DFT results

Calculations on Ba5Bi2O2 (C2/m, No. 12) with PBEsol+D3 (remark: doubtful) yield a hole effective mass (harmonic mean over directions) of 1.003 mₑ.

Calculations on a film with its surfaces parallel to the (110) planes of MgZrZn2 (about 9 Å thick, with Li for the outermost Mg) with DFT-r2SCAN yield a work function of 3.77 eV.

Calculations on a film with its surfaces parallel to the (001) planes of Ti5O2 (about 8 Å thick, with Hf for the outermost Ti) with DFT-r2SCAN yield a near-Fermi-level density of states (DOS, window half-width ≈ 0.2 eV) of 0.776 states/eV per atom.

With HSE06+D3, we obtain for a sheet of 4H-AgI (P63mc) (2 layers) a calculated band-gap energy of 2.90 eV. When bulk AgI (cubic) is measured, the band gap is 2.8 eV.

With DFT-r2SCAN, we obtain for a (11-20)-oriented SrNi2F6 surface (P-31m, No. 162) (10.4 Å film) an E_vac − E_CBM of 3.88 eV.

Calculations on Ag2Cu4AsPS8 (Pm, No. 6) with r2SCAN+D3(BJ) (remark: doubtful: it includes the strain energy of another functional's geometry) yield an enthalpy of formation of -0.32 eV per atom.

Calculations on the In_Ni^× defect (site 1 of 2) in Co3Ni3In2 (Amm2, No. 38) (32-atom cell) with DFT-r2SCAN yield a mean radial displacement of the defect's first coordination shell (positive outward) of 0.074 Å and a maximum host-atom displacement Δr_max of 0.183 Å.

Calculations on a (110)-oriented B2 LaAg surface (10.6 Å film) with MS0 yield a work function of 2.81 eV.

Calculations on Hf2Ir6B (Fm-3m) with DFT (LDA) (remark: doubtful: it includes the strain energy of another functional's geometry) yield an enthalpy of formation of -0.91 eV per atom.

With PBEsol+DMFT, we obtain for Cs2RuCl2Br4 (I4/mmm, No. 139) a largest lasting magnetic moment of any d shell in the paramagnetic regime of 1.772 μ_B and a maximum short-time (τ = 0) d-shell moment of 2.154 μ_B.

Calculations on the P_C defect in Ge3SiC (C2/m, No. 12) (1 in 6) with DFT-HSE06 yield a near-Fermi-level density of states (DOS, window half-width ≈ 0.4 eV) of 0.067 states/eV per atom.

With mBEEF, we obtain for a (010)-oriented Ge3SiC4 surface (Cm, No. 8) (16.3 Å film) an E_vac − E_CBM of 5.10 eV.